HSE06 + spin-orbit coupling run on BaSrSe2O6 (#148), electrons finished: highest power factor normalised by the relaxation time at 300 K = 22 ×10¹⁰ W/(m K² s), highest power factor normalised by the relaxation time at 600 K = 37 ×10¹⁰ W/(m K² s), highest power factor normalised by the relaxation time at 900 K = 42 ×10¹⁰ W/(m K² s)
hybrid DFT (HSE06) run on HoNaRb2F6 (#87), holes (remark: The holes are so heavy that they may hop rather than move in bands, which the calculation assumes) finished: highest power factor normalised by the relaxation time at 300 K = 24 ×10¹⁰ W/(m K² s), highest power factor normalised by the relaxation time at 600 K = 24 ×10¹⁰ W/(m K² s), highest power factor normalised by the relaxation time at 900 K = 22 ×10¹⁰ W/(m K² s)
r2SCAN + spin-orbit coupling run on ScLaO2S (#99), electrons finished: peak thermoelectric power factor per relaxation time at 300 K for a thermopower magnitude of 100 μV/K or more = 7.9 ×10¹⁰ W/(m K² s)
r2SCAN + spin-orbit coupling run on CsBePO4 (cesium beryllium phosphate) (#62), electrons finished: highest power factor normalised by the relaxation time at 300 K = 2.9 ×10¹⁰ W/(m K² s), highest power factor normalised by the relaxation time at 600 K = 7.9 ×10¹⁰ W/(m K² s), highest power factor normalised by the relaxation time at 900 K = 14 ×10¹⁰ W/(m K² s)
HSE06 + spin-orbit coupling run on AgTaO(SeO3)2 (Cmcm), electrons finished: highest power factor normalised by the relaxation time at 300 K = 13 ×10¹⁰ W/(m K² s), highest power factor normalised by the relaxation time at 600 K = 22 ×10¹⁰ W/(m K² s), highest power factor normalised by the relaxation time at 900 K = 33 ×10¹⁰ W/(m K² s)
HSE06 + spin-orbit coupling run on CaSr5O6 (#12), electrons finished: highest power factor normalised by the relaxation time at 300 K = 11 ×10¹⁰ W/(m K² s), highest power factor normalised by the relaxation time at 600 K = 30 ×10¹⁰ W/(m K² s), highest power factor normalised by the relaxation time at 900 K = 51 ×10¹⁰ W/(m K² s)
HSE06 + spin-orbit coupling run on VCu3TeS3 (#160), holes finished: peak thermoelectric power factor per relaxation time at 300 K for a thermopower magnitude of 100 μV/K or more = 2.9 ×10¹⁰ W/(m K² s), peak thermoelectric power factor per relaxation time at 600 K for a thermopower magnitude of 100 μV/K or more = 19 ×10¹⁰ W/(m K² s)
HSE06 + spin-orbit coupling run on Ti3O3N2 (Cmcm), holes finished: highest power factor normalised by the relaxation time at 300 K = 3.7 ×10¹⁰ W/(m K² s), highest power factor normalised by the relaxation time at 600 K = 9.9 ×10¹⁰ W/(m K² s), highest power factor normalised by the relaxation time at 900 K = 21 ×10¹⁰ W/(m K² s)
HSE06 + spin-orbit coupling run on CrLiRbO4 (#159), holes finished: highest power factor normalised by the relaxation time at 300 K = 19 ×10¹⁰ W/(m K² s), highest power factor normalised by the relaxation time at 600 K = 26 ×10¹⁰ W/(m K² s), highest power factor normalised by the relaxation time at 900 K = 24 ×10¹⁰ W/(m K² s)
r2SCAN + spin-orbit coupling run on Ge3Te2Se (P-3m1), holes (remark: The undoped crystal's own electrons and holes change the coefficient by 10 μV/K or more up to 10¹⁸ per cm³ at 300 K, up to 10¹⁹ at 600 K and up to 10²⁰ at 900 K, and the second set's often at heavier doping and lower temperature too. Those values hang on the gap, and on giving electrons and holes the same relaxation time. r2SCAN usually makes a gap too narrow. HSE06 gives these bands a gap of 0.29 eV) finished: highest power factor normalised by the relaxation time at 300 K = 54 ×10¹⁰ W/(m K² s), highest power factor normalised by the relaxation time at 600 K = 120 ×10¹⁰ W/(m K² s), highest power factor normalised by the relaxation time at 900 K = 190 ×10¹⁰ W/(m K² s)
HSE06 + spin-orbit coupling run on BiAsO4 (I41/a), holes finished: highest power factor normalised by the relaxation time at 300 K = 17 ×10¹⁰ W/(m K² s), highest power factor normalised by the relaxation time at 600 K = 35 ×10¹⁰ W/(m K² s), highest power factor normalised by the relaxation time at 900 K = 48 ×10¹⁰ W/(m K² s)
r2SCAN + spin-orbit coupling run on AgTiO5As (#15), holes (remark: The holes are so heavy that they may hop rather than move in bands, which the calculation assumes) finished: highest power factor normalised by the relaxation time at 300 K = 11 ×10¹⁰ W/(m K² s), highest power factor normalised by the relaxation time at 600 K = 11 ×10¹⁰ W/(m K² s), highest power factor normalised by the relaxation time at 900 K = 9.9 ×10¹⁰ W/(m K² s)
HSE06 + spin-orbit coupling run on YBi2InO6 (P21/c), holes finished: highest power factor normalised by the relaxation time at 300 K = 18 ×10¹⁰ W/(m K² s), highest power factor normalised by the relaxation time at 600 K = 27 ×10¹⁰ W/(m K² s), highest power factor normalised by the relaxation time at 900 K = 28 ×10¹⁰ W/(m K² s)
HSE06 + spin-orbit coupling run on LiAuF4 (lithium tetrafluoroaurate) (#15), electrons finished: highest power factor normalised by the relaxation time at 300 K = 25 ×10¹⁰ W/(m K² s), highest power factor normalised by the relaxation time at 600 K = 33 ×10¹⁰ W/(m K² s), highest power factor normalised by the relaxation time at 900 K = 32 ×10¹⁰ W/(m K² s)
r2SCAN + spin-orbit coupling run on Zn5Se4S (#160), holes finished: highest power factor normalised by the relaxation time at 300 K = 4.2 ×10¹⁰ W/(m K² s), highest power factor normalised by the relaxation time at 600 K = 17 ×10¹⁰ W/(m K² s), highest power factor normalised by the relaxation time at 900 K = 34 ×10¹⁰ W/(m K² s)
r2SCAN + spin-orbit coupling run on TiBi2O5 (#36), electrons finished: highest power factor normalised by the relaxation time at 300 K = 3.5 ×10¹⁰ W/(m K² s), highest power factor normalised by the relaxation time at 600 K = 8.9 ×10¹⁰ W/(m K² s), highest power factor normalised by the relaxation time at 900 K = 14 ×10¹⁰ W/(m K² s)